{"formula": "α-cristobalite SiO₂(101) (4.9 single silanols/nm²)", "case": "ordered monolayer of the silanetriol C11H26O4Si (O-H* + R-Si(OH)3 → O-Si(OH)2R* + H2O, R = 11-hydroxyundecyl), 4.9 molecules per nm², 2 per cell", "xc": "r²SCAN+rVV10 on rev-vdW-DF2 geometries", "remark": "not checked against measurements; the silanes aren't cross-linked", "monolayer formation energy per molecule from the uncoated substrate and the vapor (negative values favorable) [eV]": -1.72}
{"formula": "vdW heterojunction of 1L HfS₂ on 1L H-MoTe₂ with antiparallel AbA-BaC stacking order", "case": "sites lettered from the bottom, anions in capitals, strained to a common lattice", "xc": "rev-vdW-DF2 with spin-orbit coupling", "remark": "not checked against measurements; rough, as the gap is nearly or fully closed; a negative gap means that bands overlap", "theoretical energy band gap [eV]": -0.08}
{"formula": "OH-terminated m-HfO₂(1̄11) (terminal OH: 2.3 nm⁻², bridging OH: 2.3 nm⁻²)", "case": "Cl atom (in ClHHfO; bonded to Hf) of the adsorbed product of the step (O)2HfCl2* + H2O → (O)2HfCl(OH)* + HCl (earlier: HfCl4 binds at O-H and loses Cl as HCl, then the grafted group loses Cl as HCl to another O-H), coverage 0.76 per nm²", "xc": "HSE06 ΔSCF on r²SCAN+rVV10 geometries", "remark": "its lab check passed, but had no case like this; the product may have lower forms", "Cl 2p3/2 binding energy (referenced to the vacuum level of the adsorbate-free surface, calibrated to one measured line) [eV]": 204.38}
{"formula": "H-transfer step from adsorbed CH₃N(C)CH₂CCH₂ to the Ni(111) surface, CH₃N(C)CH₂CCH₂* → CH₃N(C)CH₂CCH* + H*", "xc": "optB88-vdW//rev-vdW-DF2", "remark": "the same calculation in rev-vdW-DF2 missed its lab check", "energy barrier for the surface reaction from the adsorbed initial state [eV]": 0.27}
{"formula": "amorphous In-Ga-Zn oxide (In:Ga:Zn = 2:1:2)", "case": "O atom (bonded to 3 In; to 3 In and 1 Zn without the defect; 2.55 Å from the defect) at an O vacancy holding one H (charge -1; as H on metal; the missing O was bonded to 2 In and 2 Zn; nearest metals In at 2.2 Å, In at 2.2 Å, Zn at 2.5 Å, Zn at 2.9 Å and Zn at 3.0 Å)", "xc": "r2SCAN", "remark": "such values missed their lab check; a learned potential made the glass; it may ionize in a larger cell; metals trap two of the electrons, and in HSE06 such forms are almost never as stable as charge +1; includes a lasting rearrangement of the glass", "¹⁷O QCC (C_Q) [MHz]": 3.92, "η (EFG)": 0.40}
{"formula": "β-Si₃N₄(0001) (NH₂: 6.0 nm⁻², NH: 6.0 nm⁻²)", "case": "band of the twist of NH2 bonded to Hf and Si (mixed with the wag of NH2 bonded to Hf and Si; the higher in wavenumber of 2 such; one mode per cell) at the reacting site after the step N-HfCl3* + NH3 → N-HfCl2(NH2)* + HCl (earlier: HfCl4 binds at N-H and loses Cl as HCl), 1.5 nm² cell", "xc": "rev-vdW-DF2", "remark": "not checked against measurements; the product may have lower forms", "absolute IR intensity A per cell (E-field perpendicular to the surface) [km/mol]": 18}
{"formula": "reaction Ni(CH3CH(CH3)NCHCHNC(CH3)CH3)(iPr-dad)* → Ni(iPr-dad)* + CH3CH(CH3)NCHCHNC(CH3)CH3* on Ni/Si-terminated NiSi(111)", "case": "iPr-dad: 1,4-diisopropyl-1,4-diazabutadiene", "xc": "harmonic transition-state theory on r²SCAN+rVV10//rev-vdW-DF2", "remark": "the same calculation in rev-vdW-DF2 missed its lab check on barriers; the surface itself rearranges; close to its periodic image, so may depend on the cell's size; the barrier may be far too high, as the path may not begin at the reactant's lowest pose; no saddle was found on the path", "log10(k_rev/s⁻¹) at 300 °C, per site at unit coverages": -10.7}
{"formula": "interstitial O in amorphous InGaZnO4", "case": "at a site where it rests at charge 0 as a peroxide ion, with O bonded to In at 2.12 Å, In at 2.16 Å, and O bonded to In at 2.11 Å", "xc": "HISS", "remark": "a learned potential made the glass; not checked against measurements, and a related check on crystals missed; a single hole may be bound too weakly; one site in one model", "effective correlation energy U_eff [eV]": -0.70}
{"formula": "clean p(2×2)-reconstructed Si(100) surface with asymmetric dimers", "case": "band of the antisymmetric deformation of CH3 bonded to Si (6 modes per cell) at the reacting site after the step SiMe3Cl → SiMe3* + Cl*, 1.2 nm² cell", "xc": "r²SCAN+rVV10", "remark": "the product may have lower forms", "ω_harm (intensity-weighted mean) [1/cm]": 1435, "harmonic frequency ω of the deuterated analog (D for H) [1/cm]": 1036}
{"formula": "gaseous P(NH2)2", "case": "name: diamidophosphorus", "xc": "binary-encounter-Bethe (BEB) theory on Hartree-Fock orbitals with an ωB97M-V threshold", "remark": "not checked against measurements", "σ_ion (total, electron impact, 8 eV) [Å²]": 0.262, "σ_ion (total, electron impact, 10 eV) [Å²]": 0.651, "σ_ion (total, electron impact, 12 eV) [Å²]": 1.16, "σ_ion (total, electron impact, 15 eV) [Å²]": 2.17, "σ_ion (total, electron impact, 20 eV) [Å²]": 3.88, "σ_ion (total, electron impact, 30 eV) [Å²]": 6.45}
{"formula": "Ru (0001), bare", "case": "tricarbonyl(1,3-cyclohexadiene)ruthenium adsorbed on a full inhibitor layer of pyridine (bound by pyridine → pyridine*; 2.5 per nm²), 1.57 nm² cell", "xc": "transition-state theory on rev-vdW-DF2//r²SCAN+rVV10", "remark": "not checked against measurements; it binds more strongly between the inhibitors; with estimated vibrations", "log10 of the molecular desorption rate constant in s⁻¹ at 150 °C": 12.6}
{"formula": "Mo_i in amorphous SiO₂", "case": "mean over cells' lowest sites", "xc": "DD-PBE0 on r²SCAN geometries", "remark": "not checked against measurements; a learned potential made the glass; this method may prefer other sites", "charge-state transition level (2+/1+) referenced to the VBM [eV]": 5.33, "charge-state transition level (1+/0) referenced to the VBM [eV]": 6.39}
{"formula": "AlCu", "sg": "#12", "case": "substitutional Cl (Cl_Cu) in the off-centre configuration, the 2a Cu site, cell with β = 125°", "xc": "PBEsol + defect scattering theory", "remark": "not checked against measurements", "Tr(Δρ0)/(3c) (c → 0) [μΩ cm per at.%]": 17.5}
{"formula": "α-Al₂O₃ (0001), clean surface", "case": "reaction Al* + WCl6(g) → [1 W in Al's place, with 3 Cl adsorbed]* + AlCl3(g) at a top Al atom (originally bonded to 3 O), 1.37 nm² cell", "xc": "r²SCAN+rVV10", "remark": "not checked against measurements; the new atom lies far from the old one's site", "conversion-step reaction energy (negative = exothermic) [eV]": -3.39}
{"formula": "reaction HBr* → Br* + H* on Si-terminated C54-TiSi2(111) precovered with 18.4 Si per nm²", "case": "1.36 nm² cell", "xc": "r²SCAN+rVV10//rev-vdW-DF2", "remark": "not checked against measurements; the surface itself rearranges; the layer rearranges into a lower form than its reference; an adsorbed state may be short-lived; the layer is metastable", "reaction energy for separately adsorbed reactants and products [eV]": -1.96}
{"formula": "scission of the Si-N bond of Si(NH₂)₃-NHSiH₃ (a Si3N4 model cluster) by HF₂⁻ in aqueous solution", "case": "3 further explicit waters, etchant at 1 mol/L, associative path", "xc": "r²SCAN-D4/SMD//B3LYP-D4", "remark": "this method missed its lab check; in ωB97M-V/SMD it lies below a neighboring minimum, so is no barrier from that side", "ΔG of TS2 vs. separated reactants (H transfer, 25 °C) [kJ/mol]": 13.7}